DFT results

crystal; case; method; remark; orders of magnitude by which uptake on Cu(111) is faster than on SiOCH at 150 °C; orders of magnitude by which uptake on Cu(111) is faster than on SiOCH at 250 °C
bare Cu(111) versus methylated amorphous SiO2 (a model of SiOCH), with 2.8 Si-CH3 and 1.4 OH per nm²; "initial uptake of (diisopropylamino)silane after the inhibitor butanethiol (100 Pa; a layer with a one-molecule gap in each cell wherever it stays), precursor at 10 Pa"; transition-state theory on optB88-vdW//r2SCAN+rVV10 (no better than guessing on published processes); "r2SCAN+rVV10 missed its lab check on sticking probabilities; first steps on ideal surfaces, not a film's selectivity; one patch of a glass that a learned potential made; the slab may have a lower form; this approach missed its lab check on selectivity; uptake on Cu(111) may be too high"; -26.4; -21.2